Simulation summary

[PBEsol] LiInF4 [Pbcn]: formation energy = -2.7 eV/atom
[rVV10] Hf2S3Se [Cm]: formation energy = -1.6 eV/atom
[PBEsol] Bi2Se [P-3m1]: formation energy = -0.2 eV/atom
[PBE+D3(BJ)] H16AsP3F4 [Cm]: formation energy = -0.5 eV/atom
[PBE] Li4Zn4As3P [P-43m]: formation energy = -0.5 eV/atom
[PBE] TaNbC2 [Pm]: formation energy = -0.2 eV/atom
[r2SCAN] epsilon-MoO3, ultrathin sheet, 1L (remark: doubtful: it includes the strain energy of another functional's geometry): formation energy = -2.1 eV/atom
[WC] Mg2CdSe2S [Cmc21] (remark: doubtful: it includes the strain energy of another functional's geometry): formation energy = -1.1 eV/atom
[AM05] RbAgF3 [I4/mcm] (remark: doubtful: it includes the strain energy of another functional's geometry): formation energy = -1.8 eV/atom
[PBEsol] Cd2Zn2Te3Se [R3m]: formation energy = -0.4 eV/atom
[PBE] In2AlP2Sb [Imm2] (remark: doubtful: it includes the strain energy of another functional's geometry): formation energy = -0.2 eV/atom
[r2SCAN+D3(BJ)] InBiPCl [R3m] (remark: doubtful: it includes the strain energy of another functional's geometry): formation energy = -0.4 eV/atom